{"compound": "dimolybdenum carbide", "space_group": "Pbcn", "system": "germanium diffusing interstitially, axes a < c < b", "method": "RPBE on r²SCAN geometries", "remark": "not checked against measurements", "energy barrier for migration parallel to [001] [eV]": 1.04, "migration energy for three-dimensional diffusion [eV]": 2.05, "solution energy at the highest saddle point, relative to bulk Ge [eV]": 5.92}
{"compound": "OH-terminated α-cristobalite SiO₂(101) with 4.9 single Si-OH groups per nm²", "system": "band of the umbrella of CH3 bonded to Ga (2 modes per cell) at the reacting site after the step O-SiMe3* + GaMe3 → O-GaMe2* + SiMe4 (earlier: SiMe3(NMe2) binds at O-H and loses NMe2 as HNMe2), 1.6 nm² cell", "method": "r²SCAN+rVV10", "remark": "such values missed their lab check in r2SCAN+rVV10; the product may have lower forms", "harmonic wave number of the lowest-energy mode in the band [cm⁻¹]": 1225, "harmonic vibrational frequency of the band's highest mode [cm⁻¹]": 1231}
{"compound": "single PtS₂ sheet on a polar monolayer Ga₂Te₃ substrate of the α-In₂Se₃ structure type", "system": "2×2 on √3×√3 cells, rotated by 30°, the polar layer strained to fit, the polar layer's dipole away from PtS2, which lies on its sixfold side", "method": "HSE06-D3(BJ) on r²SCAN+rVV10 geometries", "remark": "not checked against measurements", "ΔV (vacuum above minus vacuum below) [V]": -1.010}
{"compound": "amorphous InGaZnO_x (In/Ga/Zn molar ratio 2/1/3)", "system": "O atom (bonded to 2 In and 2 Zn; 3.29 Å from the defect) at interstitial H (charge +1; as a hydroxyl; nearest metals Zn at 2.3 Å, Zn at 2.5 Å, Zn at 2.5 Å, Zn at 2.6 Å and Ga at 2.8 Å)", "method": "r²SCAN", "remark": "not checked against measurements; a learned potential made the glass; without the cell's charged background, about 0.2 eV higher per unit of positive charge; with the core hole its sign may differ", "O 1s binding energy shift in the initial-state approximation, relative to the O mean in the pristine film [eV]": 0.06, "initial-state O 1s core-level shift (CLS) from the same atom's binding energy in the pristine structure [eV]": 0.18}
{"compound": "short-circuited W(110)/Hf₀.₅Zr₀.₅O₂(001)/W(110) capacitor with a polar Pca2_1 film", "system": "8 cation planes thick, ordered alloy, bcc W strained to fit the film, abrupt single-domain model, polarization counted from cubic fluorite, with Ru in place of the metal of the electrode's first plane at its top interface", "method": "PBEsol on r²SCAN+rVV10 geometries", "remark": "not checked against measurements; an electrode reconstructed; such voltages were far off in lab checks, mostly with the wrong sign", "built-in bias Vbi (TE minus BE electron barrier, D = 0) [V]": 0.35}
{"compound": "trigonal LN", "system": "erbium-for-niobium substitution", "method": "DD-RSH-CAM", "remark": "4f levels left out", "trap level Et − Ev (0/2-) [eV]": 2.39, "trap depth Ec − Et (0/2-) [eV]": 3.80}
{"compound": "amorphous indium-zinc oxide (1:5 In:Zn)", "system": "O atom (bonded to 1 In and 2 Zn; 3.05 Å from the defect) at interstitial H (charge -1; as a hydroxyl; nearest metals Zn at 2.3 Å, Zn at 2.5 Å, Zn at 2.5 Å, Zn at 2.5 Å and In at 2.8 Å)", "method": "r²SCAN", "remark": "not checked against measurements; a learned potential made the glass; it may ionize in a larger cell; metals trap two of the electrons, and in HSE06 such forms are almost never as stable as charge +1; includes a lasting rearrangement of the glass; without the cell's charged background, about 0.2 eV higher per unit of positive charge; with the core hole its sign may differ", "O 1s binding energy shift in the initial-state approximation, relative to the O mean in the pristine film [eV]": -0.43, "initial-state O 1s core-level shift (CLS) from the same atom's binding energy in the pristine structure [eV]": 0.19}
{"compound": "α-gallium(III) nitride", "system": "fluorine–cadmium complex (F_N–Cd_Ga), charge +1, Cs symmetry, atom: the defect's F, with 3 Ga and 1 Cd as neighbours", "method": "r²SCAN", "Einstein wavenumber ν̃_E in the stiffest direction with the remaining atoms held fixed [cm⁻¹]": 287, "single-atom vibrational frequency along the axis of intermediate stiffness with all other atoms frozen [cm⁻¹]": 276, "Einstein-oscillator wavenumber ν̃_E for one atom vibrating along its axis of smallest force constant in an otherwise rigid lattice [cm⁻¹]": 252}
{"compound": "HfO₂(1̄11) (monoclinic, hydroxylated, terminal OH 2.3/nm², bridging OH 2.3/nm²)", "system": "band of the antisymmetric C-H stretch of CH3 bonded to S (2 modes per cell) at the reacting site after the step OH* + MeSO3H → O3SMe* + H2O, 1.3 nm² cell", "method": "r²SCAN+rVV10", "remark": "such values missed their lab check in r2SCAN+rVV10; the product may have lower forms", "ω_harm (intensity-weighted mean) [cm⁻¹]": 3163, "0→1 transition wavenumber (Morse oscillator estimate) [cm⁻¹]": 3038, "harmonic frequency with H replaced by D [cm⁻¹]": 2347}
{"compound": "polar orthorhombic (Pca21) HfO2 with Ca on 3.12% of the cation sites and W on 3.12% of the cation sites", "system": "stress-free, one quasi-random Hf30CaWO64 cell, uniform polarization reversal with the polar and spacer layers swapping roles", "method": "r²SCAN+rVV10", "remark": "not checked against measurements", "ΔE between final and initial polarization states, E_final − E_initial, with dopants kept on their original sites [meV per formula unit]": 0.4, "half the switched polarization along c [μC cm⁻²]": 53.4}
{"compound": "Ge(111), with one H on each top Ge atom", "system": "etch step (*Ge)SiCl3 + H2O(g) → *GeH + SiCl3(OH)(g) (H2O breaking the last Si-Ge back bond), 1.25 nm² cell", "method": "HSE06-D3(BJ)//r²SCAN+rVV10", "remark": "r2SCAN+rVV10 missed its lab check on barriers", "Ea (from the adsorbed state) [eV]": 1.74, "saddle-point energy relative to the separated-reactant asymptote [eV]": 1.55, "ΔE‡_rev (adsorbed products → TS) [eV]": 2.10, "max(E_later − E_earlier) over all pairs of states on the reaction pathway, desorption included [eV]": 1.74}
{"compound": "hexagonal La2O3", "space_group": "P-3m1", "system": "F on O's site, on the O site with 6 La neighbours at a mean 2.73 Å, net spin 1 μB at charge 0 and 0 μB at charge -1, in a metastable form at charge -1", "method": "DD-r²SCAN", "remark": "such values missed their lab check", "vertical optical transition energy for electron ionization at q = -1 [eV]": 1.17}
{"compound": "clean amorphous Al₂O₃ surface", "system": "surface Al atom (bonded to 3 O, and to C of the adsorbate; 0.1 Å below the adsorbate-free surface's top heavy atom) beside intact adsorbed AlMe3, coverage 0.90 per nm²", "method": "r²SCAN ΔSCF on r²SCAN+rVV10 geometries", "remark": "its lab check passed, but had no case like this; one small patch, and a learned potential made the glass; its calibration, in a metal, may not carry over; at best metastable, as a reacted form is lower", "Al 2p3/2 BE (vs. E_vac of the adsorbate-free surface, one-point calibration to experiment) [eV]": 79.52}
{"compound": "ordered Hf₀.₅Zr₀.₅O₂", "space_group": "Pc", "system": "fluorine–aluminum complex (F_O–Al_Zr), an ordered alloy, in its lowest form at each charge", "method": "r²SCAN", "remark": "one charge would lose its carrier to a band; not checked against measurements", "trap level Et − Ev (0/1-) [eV]": 4.55, "dε(0/-1)/dP, referenced to the VBM [meV/GPa]": 13, "shift per unit pressure of the (0/-1) trap depth measured from the conduction band edge, EC − ET [meV/GPa]": 0}
{"compound": "heavily sulfur-doped BAs (F-43m, 2.3×10²¹ dopant atoms/cm³ on 6.25% of the arsenic sites)", "system": "periodic array of neutral dopants, at the undoped r2SCAN lattice, no spin-orbit coupling", "method": "r²SCAN", "remark": "not checked against measurements", "Fermi level relative to the conduction band minimum of the undoped host at the same electron concentration with a jellium background [eV]": 0.442}
{"compound": "silicon carbodiimide nitride", "space_group": "Aea2", "system": "rhenium-for-silicon substitution", "method": "DD-RSH-CAM", "nearest-neighbour distance dNN of Re (neighbour: N), charge -4 [angstrom]": 1.85, "off-centre displacement of the Re atom at charge -4 [angstrom]": 0.88}
{"compound": "the second intermediate in the aqueous cleavage of the Si-N bond of Si(OH)3-NHSiH3 (a cluster model of silicon nitride) by acid hydrolysis with H3O⁺", "system": "4 further explicit waters, etchant at 1 mol/L, associative path; at this point: adduct", "method": "ωB97M-V/SMD//B3LYP-D4", "Wiberg bond order between the central Si and the leaving N": 0.39, "IAO charge on the central Si atom [e]": 1.86, "charge of the departing N atom in the intrinsic atomic orbital basis [e]": -0.94}
{"compound": "the reaction Ru(cymene)(tmm)* → Ru(cyclo[C(C(CH3)2)CHCHC(CH3)CHCH])(tmm)* + H* on Ru(0001) precovered with 7.5 CO per nm²", "system": "1.59 nm² cell, cymene: p-cymene, tmm: trimethylenemethane", "method": "optB88-vdW//rev-vdW-DF2", "remark": "the same calculation in rev-vdW-DF2 missed its lab check on clean surfaces' barriers; the barrier may be far too high, as the path may not begin at the reactant's lowest pose; any barrier to entering the layer is left out", "transition-state energy referenced to the vapor-phase reactant [eV]": -0.74}
{"compound": "tungsten", "space_group": "Im3̄m", "system": "tungsten-vacancy-assisted migration of tungsten-site vanadium, path: the lowest for long-range travel", "method": "GGA-PBEsol", "remark": "a rival form or path lies close; this method missed its lab check", "activation volume for migration (positive when the barrier increases with pressure) [Å3]": 0.5, "strain derivative of the migration barrier for biaxial strain in the (110) plane (tensile positive), minimum over orientations [meV/%]": -75, "rate of change of the diffusion barrier with equibiaxial tensile strain in the (110) plane, highest value over orientations [meV/%]": 50, "minimum strain derivative of the migration barrier over orientations, uniaxial stress along [100] (tensile strain positive) [meV/%]": -6, "maximum strain derivative of the migration barrier over orientations, uniaxial stress along [100] (tensile strain positive) [meV/%]": -2}
{"compound": "amorphous InGaZnO_x (In/Ga/Zn molar ratio 2/3/1)", "system": "O atom (bonded to 2 Ga and 1 Zn at 1.83 to 1.92 Å), defect-free, quenched sample 4", "method": "r²SCAN", "remark": "such values missed their lab check; a learned potential made the glass", "¹⁷O C_Q [MHz]": 4.73, "EFG tensor asymmetry": 0.57}
{"compound": "dimerized Si₀.₅Ge₀.₅(100)-(2×1) with all dimer atoms singly capped by hydrogen", "system": "etch step H2O2(g) → H2O (near the surface, with no covalent bond to it) + O (on a further Ge and its neighbour Ge), with the surface's Ge-Ge and Ge-Ge parted (the first reaction of H2O2 near the Ge-Ge back bond of (*Ge)(*Si)(*SiH)GeH), near the site: one Ge that starts bonded to Si at 2.38, Ge at 2.44, Ge at 2.44 and Ge at 2.46 Å, 1.22 nm² cell", "method": "RPBE//r²SCAN+rVV10", "remark": "r2SCAN+rVV10 missed its lab check on barriers; another bond may react more easily; one random arrangement of the alloy", "Ea (from the adsorbed state) [eV]": 0.69, "saddle-point energy relative to the separated-reactant asymptote [eV]": 0.82, "reverse barrier [eV]": 2.07, "overall activation energy (maximum energy increase from any state to any subsequent state) [eV]": 0.82}
{"compound": "an O vacancy near the interface of Al-doped HfO2/SiO2 on Si(001)", "system": "0.8 Å into the amorphous SiO2 from interface 2, the first interface of SiO2 with HfO2, total charge 0, reaction: Si-Si + HF → Si-F + H-Si", "method": "HISS + transition-state theory with a kT/h prefactor", "remark": "one path at one site in one model; may include a change elsewhere in the stack; not checked against measurements", "log10(kf/s⁻¹) with zero-point energy correction at 125 °C": 1.5, "log10(kf/s⁻¹) with zero-point energy correction at 400 °C": 6.4, "common logarithm of the zero-point-corrected back-reaction rate in s⁻¹ at 125 °C": -18.8, "common logarithm of the zero-point-corrected back-reaction rate in s⁻¹ at 400 °C": -5.6}
{"compound": "oxidation of GeH₃-H at its Ge-H bond by HCl-containing aqueous H₂O₂", "system": "3 further explicit waters, etchant at 1 mol/L, its parts already together, one-step oxidation", "method": "ωB97M-V/SMD//B3LYP-D4", "remark": "this method missed its lab check; probably too high, as this functional overestimates saddles with a long O-O bond", "Gibbs free energy of the transition state (Ge–O and H–O formation, Ge–H and O–O cleavage) relative to the separated reactants at 25 °C [kJ/mol]": 133.0}
{"compound": "clean monoclinic ZrO₂(1̄11) surface", "system": "Cl atom (bonded to 2 Zr of the surface) of reacted SiH3Cl (split into SiH3 (on O) and Cl (on Zr)), coverage 0.75 per nm²", "method": "r²SCAN ΔSCF on r²SCAN+rVV10 geometries", "remark": "its lab check passed, but had no case like this; other products may be lower", "Cl 2p3/2 BE (vs. E_vac of the adsorbate-free surface, one-point calibration to experiment) [eV]": 203.23}